compound & symmetry & case & theory & remark & work function φ [eV] \\
\hline
RuPdGa2 & - & (110) film, about 9 Å thick, with In for the outermost Ga & PBEsol & - & 4.4 \\
tetragonal HfCuGeSi(1 0 0) slab & P4/nmm, tetragonal & 11.1 Å thick & TASK & - & 4.2 \\
ScPd4As2 & P42/mnm & (001) surface, 8.0 Å film & LDA & - & 4.9 \\
hexagonal Zr$_{2}$Fe$_{3}$Si(10$\bar{1}$0) slab & P6$_{3}$/mmc, hexagonal & 8.5 Å thick & HSE06 & - & 3.9 \\
hexagonal HfCo$_{6}$Si$_{6}$(10$\bar{1}$1) slab & P6/mmm, hexagonal & 7.3 Å thick & r2SCAN+rVV10 & - & 5.1 \\
tetragonal LaCoSb$_{2}$(1 0 1) slab & P4/nmm, tetragonal & 4.0 Å thick & r2SCAN & - & 4.2 \\
tetragonal Mg$_{5}$Pd$_{4}$In$_{4}$(1 0 1) slab & I4/m, tetragonal & 9.9 Å thick & vdW-DF2 & - & 3.6 \\
hexagonal MgAg$_{3}$Zn$_{3}$(0001) slab & P6$_{3}$/m, hexagonal & 9.0 Å thick & r2SCAN+D4 & - & 4.5 \\
Sc3P2 & Pnma & (010) surface, 7.5 Å film & WC & - & 2.9 \\
Sr4Au2N & I4/mmm & (100) surface, 12.6 Å film & PBEsol & - & 2.6 \\
monoclinic Ca$_{2}$Bi$_{3}$(0 1 0) slab & C2/m, monoclinic & 9.0 Å thick & HSE06 & - & 2.2 \\
stannite CFTS(1 0 0) slab & - & 8.1 Å thick & PBEsol & not the ground state & 5.3 \\
LaYAgZn & P4mm & (110) surface, 10.2 Å film & r2SCAN & - & 3.2 \\
hexagonal BaGa(11$\bar{2}$0) slab & P6$_{3}$/mmc, hexagonal & 14.0 Å thick & PBEsol & - & 2.7 \\
trigonal MnRh$_{3}$Ga$_{2}$(11$\bar{2}$0) slab & P$\bar{3}$m1, trigonal & 8.5 Å thick & HSEsol & - & 4.6 \\
Be4B & P4/nmm & (100) surface, 5.0 Å film & PBEsol & - & 4.8 \\